interstitial H near the interface of Si4O5N2 on Si(001), 0.4 Å into the Si from interface 2, bonded to 1 Si at charge +1, bonded to 1 Si at charge -1 / r2SCAN (remark: one site in one model; the same calculation in HSE06 missed its lab check) / transition level above valence band of Si (+1/0) 0.49 eV
surface of dried amorphous SiO2, with exposed Si atoms under strain and 1.4 free OH per square nanometre, surface O atom (bonded to 2 Si, and to Mo of the adsorbate; 0.5 Å below the adsorbate-free surface's top heavy atom) beside intact adsorbed MoOCl4, coverage = 0.69/nm2 / HSE06 ΔSCF on r2SCAN+rVV10 geometries (remark: its lab check passed, but had no case like this; one small patch, and a learned potential made the glass; the surface is metastable, as it has a lower form; at best metastable, as a reacted form is lower) / core-level O 1s binding energy (from the vacuum level of the adsorbate-free surface, calibrated to one measured line) 537.79 eV / core-level O 1s binding-energy shift (relative to the substrate's own line) -0.37 eV